Calculated properties

r2SCAN run on 3C-SiC (F-43m), vanadium at an interstitial site, at the energy minimum of the migration path (remark: a rival form or path lies close; not checked against measurements) finished: lowest principal value of the elastic dipole tensor for q = +2, E_F = E_VBM (positive = expansive) = 17.5 eV, middle principal elastic dipole moment at charge +2, Fermi level at VBM (sign convention: positive expands the crystal) = 21.7 eV, highest principal component of the elastic dipole tensor, P_max (charge state +2, Fermi level at the valence band maximum, positive for expansion of the host) = 21.7 eV
ωB97X-D3(BJ) run on precursor complex for gas-phase protolysis, Hf(N(CH3)2)4 + H2O2 → Hf(N(CH3)2)3(OOH) + HN(CH3)2, multiplicity = 1 finished: Hf–N distance (bond broken in the reaction) = 2.13 Å, MBO(Hf–N) for the bond broken during the reaction = 0.80, H–O distance (bond broken in the reaction) = 1.02 Å, MBO(H–O) for the bond broken during the reaction = 0.85, separation of the hafnium and oxygen atoms between which the reaction forms a bond = 2.51 Å, Mayer bond order for the hafnium–oxygen bond established in the course of the reaction = 0.33
HSE06 run on hexagonal La2O3, Au_i, at the energy minimum of the migration path (remark: a rival form or path lies close; not checked against measurements) finished: lowest principal value of the elastic dipole tensor for q = +1, E_F = E_VBM (positive = expansive) = 13.6 eV, middle principal elastic dipole moment at charge +1, Fermi level at VBM (sign convention: positive expands the crystal) = 15.3 eV, highest principal component of the elastic dipole tensor, P_max (charge state +1, Fermi level at the valence band maximum, positive for expansion of the host) = 31.6 eV
r²SCAN+rVV10//rev-vdW-DF2 run on the reaction SiH3CH3* → SiH2CH3* + H* on Co/Si-terminated CoSi(100) precovered with 0.6 iPr-dad per nm², 1.56 nm² cell, iPr-dad: 1,4-diisopropyl-1,4-diazabutadiene (remark: the same calculation in rev-vdW-DF2 missed its lab check on clean surfaces' barriers; the slab's lower magnetic state isn't used) finished: apparent activation barrier, referenced to the gas-phase reactant = -1.19 eV
harmonic transition-state theory on rev-vdW-DF2 run on reaction Al(CH3)(Cp)* → Al(Cp)* + CH3* on Al/Rh-terminated RhAl(110) (remark: this method missed its lab check on barriers; an adsorbate's ring lies on the surface, and has nearly left its metal) finished: log10 of the rate constant of the forward reaction in s⁻¹ at 200 °C = 1.0, log10 of the rate constant of the forward reaction in s⁻¹ at 300 °C = 3.3, log10 of the rate constant of the forward reaction in s⁻¹ at 400 °C = 4.9
PBEsol on HSE06 geometries run on monoclinic HfO2 (P21/c), La on Hf's site next to Y on Hf's site, charge -1, spin 1/2, about C1 symmetry, nucleus: Hf with 7 O at 2.04 to 2.22 Å, 3.0 Å from the atom with the most spin (remark: this charge is never the stable one; the isotropic part lacks core polarization) finished: isotropic hyperfine coupling constant of ¹⁷⁷Hf = -6.02 MHz, ¹⁷⁷Hf anisotropic hyperfine parameter b (A∥ = a + 2b) = -0.29 MHz
rev-vdW-DF2//r²SCAN+rVV10 run on MnCl2 bulk (R-3m), etch reaction MnCl2(s) + 2 CF3COOH(g) → Mn(CF3COO)2(g) + 2 HCl(g) (remark: only r2SCAN+rVV10 has a lab check's verdict) finished: overall reaction energy per atom removed = 2.29 eV
rev-vdW-DF2 run on CNH on Al-terminated ZrAl3(110) with the ZrAl₃-type (D0₂₃) structure finished: d_min(C–Al), adsorbate C to surface Al = 1.93 Å, d_min(C–Zr), adsorbate C to surface Zr = 2.34 Å, d_min(N–Al), adsorbate N to surface Al = 1.92 Å, d_min(N–Zr), adsorbate N to surface Zr = 2.44 Å, intra-adsorbate C–N bond length = 1.38 Å, intra-adsorbate N–H bond length = 1.03 Å
binary-encounter-Bethe (BEB) theory on G0W0 levels//ωB97X-D3(BJ) run on gaseous ScCl2(SMe), name: dichloro(methanethiolato)scandium (remark: not checked against measurements) finished: maximum total EI cross section = 17.6 Å², peak position of the electron-impact ionization cross section = 67 eV
ωB97M-V//ωB97X-D3(BJ) run on gas-phase dissociative electron attachment e⁻ + P(NH2)(NHtBu)2 → P(NHtBu)2⁻ + NH2 (remark: not checked against measurements) finished: 0 K thermochemical threshold energy = 2.83 eV
r²SCAN molecular dynamics run on bare bixbyite Y2O3(111), recoil ejection of O from the surface, single trajectory, 12.43 eV given to the O on top of the slab (3 O-Y bonds to the surface), directed 25° off the outward normal along a random unobstructed azimuth, 1.94 nm² lateral cell, 0 K finished: sphere-integrated magnetic moment on the O after 5.22 fs = 0.00 μ_B, sphere-integrated magnetic moment on the O after 10.07 fs = 0.00 μ_B, sphere-integrated magnetic moment on the O after 15.52 fs = 0.42 μ_B, sphere-integrated magnetic moment on the O after 22.82 fs = 0.75 μ_B, sphere-integrated magnetic moment on the O after 30.88 fs = 0.93 μ_B, sphere-integrated magnetic moment on the O after 40.75 fs = 1.00 μ_B
r²SCAN on HSE06 geometries run on wurtzite AlN, S_N–O_N complex, charge +1, spin 1/2, about C1 symmetry, nucleus: N with 4 Al at 1.86 to 1.89 Å, 3.29 Å from the atom with the most spin (remark: this charge is never the stable one) finished: ¹⁴N nuclear quadrupole coupling constant = -0.21 MHz, spin density integrated over the atom's Voronoi cell = 0.066 electrons
RPBE//rev-vdW-DF2 run on step SiH4* + F* → SiH3* + HF* on Si-terminated Mo3Si(110) at a pre-existing F coverage of 17.7 per nm², 1.35 nm² surface supercell (remark: the surface itself rearranges; it may split as it lands; the layer rearranges into a higher form than its reference, and a lower one may exist; only an estimate, as no saddle converged) finished: E_a relative to separately adsorbed reactants = 2.68 eV
HISS run on HfZrO4 (Pc), Ta on Hf's site next to interstitial H, net spin 0 μB at charge +2 and 1 μB at charge +1 (remark: one charge is never the lowest (negative U); the pair isn't bound at some charges; such values missed their lab check) finished: reorganisation energy λ for q = +2, starting at the q = +1 equilibrium geometry = 1.05 eV, mean number of phonons emitted (Huang–Rhys factor) on relaxing in charge state +2 from the charge +1 geometry = 19, effective phonon energy ħΩ in charge state +2, along the +2/+1 configuration coordinate = 50 meV, reorganisation energy λ for q = +1, starting at the q = +2 equilibrium geometry = 1.01 eV, mean number of phonons emitted (Huang–Rhys factor) on relaxing in charge state +1 from the charge +2 geometry = 18, effective phonon energy ħΩ in charge state +1, along the +2/+1 configuration coordinate = 48 meV
r²SCAN+rVV10//rev-vdW-DF2 run on CH3OH(a) → CH3(a) + OH(a) on Mo(110) precovered with 1.7 × 10¹⁴ C6H6/cm², 1.75 nm² surface supercell (remark: not checked against measurements) finished: reaction energy with each species adsorbed separately = -2.08 eV
HSE06 on r²SCAN+rVV10 geometries run on Gd-doped antipolar orthorhombic Pbca Hf0.75Zr0.25O2 with 12.5% Gd on the cation sites and 3.12% charge-compensating O vacancies on the O sites, fully relaxed Hf21Zr7Gd4O62 supercell, one special quasi-random structure (remark: not checked against measurements) finished: ΔE relative to the polar Pca2_1 phase = 1.3 meV per formula unit
PBEsol on r²SCAN geometries run on TiB2 (P6/mmm), Mg dissolved, chemical-potential range limited by precipitation of the pure elements or by vacancies forming spontaneously, without other compounds as competing phases (remark: the same calculation in r2SCAN missed its lab check; may not be converged with the cell's size; this route is in doubt) finished: equilibrium activation energy for diffusion by the Ti vacancy mechanism, relative to its most stable site (Ti-rich limit) = 11.59 eV, B-rich equilibrium activation enthalpy of diffusion via V_Ti, with its most stable site as the zero of energy = 8.20 eV
HSE06 run on O vacancy near the interface of orthorhombic Hf0.5Zr0.5O2(100) on amorphous Al2O3, d = 3.3 Å from interface 1 into the orthorhombic Hf0.5Zr0.5O2 layer, nearest neighbours 1 Hf, 2 Zr (remark: one site in one model; a metastable level; this method missed its lab check; includes rebonding) finished: vertical 0 → -1 transition level above the valence band maximum of orthorhombic Hf0.5Zr0.5O2 = 5.93 eV, energy gained by relaxing the defect in charge state -1 from the geometry of charge state 0 = 0.71 eV, vertical -1 → 0 transition level above the valence band maximum of orthorhombic Hf0.5Zr0.5O2 = 3.94 eV, energy gained by relaxing the defect in charge state 0 from the geometry of charge state -1 = 1.28 eV, mass-weighted distortion ΔQ (0/-1) = 7.9 amu^½ Å
r²SCAN ΔSCF on r²SCAN+rVV10 geometries run on pristine tungsten (110) substrate, C atom (bonded to H and 2 C, and to W of the surface) of intact adsorbed ZrCp(NMe2)3, adsorbate coverage of 0.88 per nm² (remark: its lab check passed, but had no case like this; partly dissociated, with a bond stretched by over 18%) finished: BE(C 1s) relative to the Fermi edge with single-line experimental calibration = 283.92 eV
B2GP-PLYP-D3(BJ)//ωB97X-D3(BJ) run on gas-phase dissociative ionization e⁻ + HfBr(NMe2)2 → HfBr(NMe2) + NMe2⁺ (rearranged) + 2 e⁻ (remark: not checked against measurements; the spin-orbit correction may lower a closed shell slightly too much) finished: 0 K thermochemical threshold energy = 9.69 eV
LAK ΔSCF on r²SCAN geometries run on orthorhombic Hf0.5Zr0.5O2 between TiN(111) electrodes, O atom (bonded to 2 Ti at 2.14 to 2.33 Å and 3 Zr at 2.22 to 2.37 Å; 2.4 Å from the defect's centre; 1.5 Å outside the electrode's outer plane that the polarization points towards) at a Ti vacancy (in the electrode's outer plane that the polarization points towards) in a stack (remark: atoms' shifts narrowly missed their lab check; one small model of the interface; atoms move off their sites; the stack's own moments are left out; the shift's zero is unsure by a few tenths of an eV) finished: O 1s core-level shift vs. the average line 3–5.5 Å from the metal in pristine orthorhombic Hf0.5Zr0.5O2 = -0.26 eV
r²SCAN+rVV10 run on free-standing rutile (P42/mnm) TiO2(110) slab with 6 cation layers, 2×1 cell, bare, 2 Sm on Ti sites and 1 O vacancy per 38 Å² cell, dopants in the outermost cation layer (remark: not checked against measurements; includes a lasting rearrangement of the host) finished: layer-resolved mean bond-vector change on doping, cation layer 1 from the dopant side = 1.14 Å, layer-resolved mean bond-vector change on doping, cation layer 2 from the dopant side = 0.28 Å, layer-resolved mean bond-vector change on doping, cation layer 3 from the dopant side = 0.10 Å, layer-resolved mean bond-vector change on doping, cation layer 4 from the dopant side = 0.05 Å, layer-resolved mean bond-vector change on doping, cation layer 5 from the dopant side = 0.03 Å, layer-resolved mean bond-vector change on doping, cation layer 6 from the dopant side = 0.01 Å
RPBE on rescaled r²SCAN geometries run on CuAl2 (I4/mcm), freestanding (100) thin film (t = 1.1 nm), ordered oxygen adsorption at 3.5 atoms/nm² on the upper face of a slab of 11 atomic planes, each side ending in Al initially 1.09 Å from the Al plane beneath, conduction along [010] at 300 K (remark: not checked against measurements; partly reconstructed from the ideal cut) finished: width-normalised Sharvin conductance G_Sh/W = 7.10 G₀/nm, specific ballistic conductance G_b/A = 0.491 ×10¹⁵ S/m², ratio of ballistic conductance per cross-sectional area to that of the bulk = 0.520, conductivity relative to bulk at the same constant relaxation time = 0.352, G_bal/G_bal,clean along the same crystal direction = 0.557
r²SCAN+rVV10 with HSE06 band edges run on rhombohedral MoS2, Pt_Mo (remark: spin-orbit coupling matters here, and is left out; less sure for a partly filled d or f shell; a charge may not be stable) finished: double acceptor level (-/2-) above E_v = 1.27 eV, double acceptor level (-/2-) below E_c = 0.16 eV
LAK on r²SCAN geometries run on a-InGaZnO (In:Ga:Zn = 5:1:6), O atom (bonded to 2 In and 2 Zn; 2.65 Å from the defect) at an O vacancy with one H 2.7 Å away (charge -1; as H on metal; the missing O was bonded to 1 In and 3 Zn; the metals nearest to the vacant site are Zn at 1.6 Å, Zn at 1.8 Å, In at 2.0 Å, Zn at 2.2 Å and Zn at 3.1 Å) (remark: such values missed their lab check; a learned potential made the glass; it may ionize in a larger cell; metals trap two of the electrons, and in HSE06 such forms are almost never as stable as charge +1) finished: ¹⁷O QCC (C_Q) = 1.98 MHz
PBEsol ΔSCF on r²SCAN geometries run on zinc-blende CdTe (F-43m), Ag on Cd's site next to Cl on Te's site, charge 0, atom: Cl with 3 Cd at 2.75 to 2.76 Å, part of the defect (remark: such values missed their lab check, which had only other elements) finished: Cl 2p core-level binding energy shift relative to substitutional Cl on the Te site in charge state +1 = -0.25 eV
r²SCAN on HSE06 geometries run on hexagonal GaN, Mn_Ga–F_N complex, charge -1, spin 5/2, about C1 symmetry, nucleus: Ga with 4 N at 1.91 to 1.96 Å, 3.19 Å from the atom with the most spin (remark: the isotropic part lacks core polarization; in a test radical the isotropic part was over 25% off the all-electron value) finished: gallium-69 contact hyperfine constant = 11.9 MHz, anisotropic part (A∥ − a_iso)/2 of the ⁶⁹Ga hyperfine interaction = 0.71 MHz
optB88-vdW//rev-vdW-DF2 run on IrF6 on B/Ir(111) at an B precoverage of 21.3 atoms/nm², 1.03 nm² surface supercell (remark: the same calculation in rev-vdW-DF2 missed its lab check on clean surfaces; the surface itself rearranges; an adsorbed state may be short-lived; the search may have missed a lower arrangement of the layer) finished: adsorbate binding energy (negative = attractive) = -4.93 eV, ΔΔE_ads vs. clean surface (positive = weaker binding) = -2.41 eV
RPBE on r²SCAN geometries run on palladium interstitial in amorphous Mo2C, geometry-optimized from the largest cavities, site average (remark: the same calculation in r2SCAN missed its lab check; a learned potential made the glass; other atoms move most in some hops; some hops don't start from their lowest state; single hops understate the barrier to diffusion) finished: minimum migration energy for one hop = 1.70 eV, dissolution energy at the saddle point of the lowest-barrier hop, relative to bulk Pd = 3.17 eV
HSE06 on r²SCAN+rVV10 geometries run on rock salt Al0.75Sc0.25N with C on 2.08% of the anion sites and O on 2.08% of the anion sites, fully relaxed Al36Sc12CN46O supercell, one special quasi-random structure (remark: not checked against measurements) finished: VBM position with the wurtzite VBM as zero, anion-aligned = 0.43 eV, conduction band edge position relative to the wurtzite conduction band edge, aligned at the anions = -0.59 eV
r²SCAN molecular dynamics run on bare TiN(100), one impact of a neutral 50 eV Ar atom, incident at 75° from the normal, on a line that passes 1.63 Å from N at the top and 1.45 Å from Ti 0.2 Å below the top, slab at 0 K, depths below the host's highest atom, negative above it (remark: one trajectory, not a mean) finished: depth of the impinging particle after 0.8 fs of simulation time = -4.10 Å, depth of the impinging particle after 5 fs of simulation time = -3.93 Å, depth of the impinging particle after 9.2 fs of simulation time = -3.76 Å, depth of the impinging particle after 13.4 fs of simulation time = -3.60 Å, depth of the impinging particle after 17.6 fs of simulation time = -3.43 Å, depth of the impinging particle after 21.8 fs of simulation time = -3.26 Å
r²SCAN+rVV10 run on a single P adatom on Ag(111) (remark: not checked against measurements) finished: adsorption energy referenced to the isolated gas-phase atom (negative if bound) = -2.908 eV